Within r2SCAN+rVV10, the etch step (*O)SiF3 + H2O(g) → *OH + SiF3(OH)(g) (H2O breaking the last Si-O back bond; once the site has reacted with 2 HF) on α-SiO₂ (cristobalite) (101) functionalized with 4.9 NH₂ groups per nm² (1.63 nm² slab model) (remark: the surface is metastable, as it has a lower form) is found to have a zero-point correction to the activation barrier (from the adsorbed state) of -0.14 eV, a zero-point correction to the transition-state energy (relative to the separated reactants) of 0.00 eV, a zero-point correction to the adsorption energy before reaction of 0.14 eV and a zero-point correction to the reaction energy (from the separated reactants to the separated products) of 0.04 eV.
The reaction N-Ti(C5H5)(NMe2)2* + NH3 → N-Ti(C5H5)(NH2)(NMe2)* + HNMe2 (co-reactant's ligand exchange; following N-H* + TiCp(NMe2)3 → N-Ti(C5H5)(NMe2)2* + HNMe2; the grafted Ti is bonded to one N of the surface) on TiN(111), with a full layer of NH in the places of the next N (0.93 nm² cell) was studied in r2SCAN+rVV10, where its zero-point correction to the activation barrier (from the adsorbed state) equals -0.10 eV, its zero-point correction to the transition-state energy (relative to the separated reactants) equals -0.05 eV, its zero-point correction to the adsorption energy before reaction equals 0.05 eV and its zero-point correction to the reaction energy (from the separated reactants to the separated products) equals 0.01 eV.
Within r2SCAN+rVV10, the etch step (*Ge)(*GeF)2GeF + MeOH(g) → (*Ge)(*GeF)2Ge(OCH3) + HF(g) (MeOH replacing F) on F-terminated Ge(110) with one F per top-layer Ge atom (A = 1.36 nm² per surface cell) is found to have a zero-point correction to the activation barrier (from the adsorbed state) of -0.02 eV, a zero-point correction to the transition-state energy (relative to the separated reactants) of 0.05 eV, a zero-point correction to the adsorption energy before reaction of 0.07 eV and a zero-point correction to the reaction energy (from the separated reactants to the separated products) of -0.06 eV.
Within r2SCAN+rVV10, the reaction CH3(g) + H* → CH4(g) (abstraction by a radical) at a surface Ge atom next to Ge on H/Si(001)-(2×1) surface (lateral cell size 2.36 nm²) is found to have a zero-point correction to the activation barrier (from the adsorbed state) of 0.00 eV, a zero-point correction to the transition-state energy (relative to the separated reactants) of 0.03 eV, a zero-point correction to the adsorption energy before reaction of 0.02 eV and a zero-point correction to the reaction energy (from the separated reactants to the separated products) of 0.20 eV.
The reaction AsH2C(CH3)3(g) → AsHC(CH3)3* + H* (dissociative adsorption) at two top atoms that face each other across a trough (bare Si and bare Si) on hydrogen-passivated silicon (110) surface outside the reaction site (lateral cell area of 1.25 nm²) was studied in r2SCAN+rVV10, where its zero-point correction to the activation barrier (from the start of the path) equals -0.02 eV, its zero-point correction to the transition-state energy (relative to the separated reactants) equals 0.01 eV and its zero-point correction to the reaction energy (from the separated reactants to the product) equals 0.02 eV.